Computed values

crystal & space group & system & functional & result \\
\hline
Br$_{2}$Sn & P-3m1 & at the lattice parameters of GeBr$_{2}$ & rev-vdW-DF2 & polycrystalline shear modulus in the Voigt-Reuss-Hill approximation 11.12 GPa; modulus of elasticity (Hill average) 30.17 GPa; elastic constant C$_{11}$ 49.77 GPa; elastic constant C$_{12}$ 22.93 GPa; elastic constant C$_{13}$ 29.43 GPa \\
AlAu$_{7}$ & I4/mmm & - & PET-OMAD-S (machine-learned potential) & polycrystalline shear modulus in the Voigt-Reuss-Hill approximation 21.57 GPa; modulus of elasticity (Hill average) 61.87 GPa; elastic constant C$_{11}$ 176.4 GPa; elastic constant C$_{12}$ 145.1 GPa; elastic constant C$_{13}$ 146.6 GPa; elastic constant C$_{33}$ 175.8 GPa \\
CrMo$_{2}$N & P6$_{3}$/mmc & - & SevenNet-0 (machine-learned potential) & polycrystalline shear modulus in the Voigt-Reuss-Hill approximation 27.15 GPa; modulus of elasticity (Hill average) 78.81 GPa; elastic constant C$_{11}$ 341.6 GPa; elastic constant C$_{12}$ 290.8 GPa; elastic constant C$_{13}$ 164.8 GPa; elastic constant C$_{33}$ 501.5 GPa \\
Au$_{5}$Pt & P-62m & - & PET-OMat-S (machine-learned potential) & polycrystalline shear modulus in the Voigt-Reuss-Hill approximation 19.58 GPa; modulus of elasticity (Hill average) 56.31 GPa; elastic constant C$_{11}$ 179.6 GPa; elastic constant C$_{12}$ 152.1 GPa; elastic constant C$_{13}$ 126.4 GPa; elastic constant C$_{33}$ 197.2 GPa \\
GeMgN$_{2}$ & Cm & - & SevenNet-l3i5+D3(BJ) (machine-learned potential) & polycrystalline shear modulus in the Voigt-Reuss-Hill approximation 76.66 GPa; modulus of elasticity (Hill average) 196.9 GPa; Hill-averaged Poisson ratio 0.284; polycrystalline longitudinal elastic wave velocity v$_{l}$ 7.621 km s⁻¹; aggregate shear-wave velocity V$_{S}$ 4.183 km s⁻¹; elastic Debye temperature θ$_{D}$ 609.1 K \\
Co$_{4}$Ni$_{5}$Ru & P3m1 & - & PET-OMat-S (machine-learned potential) & polycrystalline shear modulus in the Voigt-Reuss-Hill approximation 88.57 GPa; modulus of elasticity (Hill average) 230.2 GPa; elastic constant C$_{11}$ 329.2 GPa; elastic constant C$_{12}$ 142.0 GPa; elastic constant C$_{13}$ 109.9 GPa; elastic constant C$_{33}$ 340.1 GPa \\
NiPtTi$_{6}$ & Pm-3 & - & PET-OMat-S (machine-learned potential) & polycrystalline shear modulus in the Voigt-Reuss-Hill approximation 51.89 GPa; modulus of elasticity (Hill average) 138.6 GPa; elastic constant C$_{11}$ 215.5 GPa; elastic constant C$_{12}$ 102.3 GPa; elastic constant C$_{44}$ 48.97 GPa; Hill-averaged Poisson ratio 0.335 \\
BiO$_{5}$Tl$_{2}$ & C2/c & - & MACE-MPA-0 (machine-learned potential) & polycrystalline shear modulus in the Voigt-Reuss-Hill approximation 25.33 GPa; modulus of elasticity (Hill average) 70.40 GPa; Hill-averaged Poisson ratio 0.390; polycrystalline longitudinal elastic wave velocity v$_{l}$ 3.902 km s⁻¹; aggregate shear-wave velocity V$_{S}$ 1.660 km s⁻¹; elastic Debye temperature θ$_{D}$ 222.8 K \\
AuNi$_{2}$Sc$_{4}$Zn & R-3m & - & SevenNet-0 (machine-learned potential) & polycrystalline shear modulus in the Voigt-Reuss-Hill approximation 15.82 GPa; modulus of elasticity (Hill average) 44.97 GPa; elastic constant C$_{11}$ 114.1 GPa; elastic constant C$_{12}$ 82.84 GPa; elastic constant C$_{13}$ 83.61 GPa; elastic constant C$_{33}$ 129.7 GPa \\
KLi$_{2}$NaRb$_{4}$Te$_{4}$ & I-42m & - & PET-OMat-S (machine-learned potential) & polycrystalline shear modulus in the Voigt-Reuss-Hill approximation 5.85 GPa; modulus of elasticity (Hill average) 15.56 GPa; elastic constant C$_{11}$ 26.56 GPa; elastic constant C$_{12}$ 8.19 GPa; elastic constant C$_{13}$ 11.12 GPa; elastic constant C$_{33}$ 23.24 GPa \\
GaNi$_{2}$Pd$_{8}$ & C2/m & - & PET-OMat-S (machine-learned potential) & polycrystalline shear modulus in the Voigt-Reuss-Hill approximation 42.93 GPa; modulus of elasticity (Hill average) 118.4 GPa; Hill-averaged Poisson ratio 0.379; polycrystalline longitudinal elastic wave velocity v$_{l}$ 4.516 km s⁻¹; aggregate shear-wave velocity V$_{S}$ 1.991 km s⁻¹; elastic Debye temperature θ$_{D}$ 274.5 K \\
HfNi$_{7}$ & P-6m2 & - & PET-OMat-S (machine-learned potential) & polycrystalline shear modulus in the Voigt-Reuss-Hill approximation 66.64 GPa; modulus of elasticity (Hill average) 178.7 GPa; elastic constant C$_{11}$ 277.9 GPa; elastic constant C$_{12}$ 149.9 GPa; elastic constant C$_{13}$ 125.4 GPa; elastic constant C$_{33}$ 324.3 GPa \\